Computed values

| crystal | space group | functional | result |
|---|---|---|---|
| BaAuPuTe3 | Cmcm | r²SCAN+rVV10 | hole mass (along c) 0.47 m_e; hole mass (along a) 0.65 m_e; hole mass (along b) 1.4 m_e |
| LiCaNpO5 | C2/c | r²SCAN+SOC | valence spin splitting 0.00 meV; valence spin splitting coefficient α 0.00 eV Å; conduction spin splitting 0.00 meV; conduction spin splitting coefficient α 0.00 eV Å |